HSE06 hybrid DFT predicts that Hg8Cd7PdO16 [P21/m] (treated as non-magnetic) has a formation enthalpy of -0.63 eV per atom. r2SCAN+U gives Co2TeO6 [P321] a formation enthalpy of -1.12 eV per atom.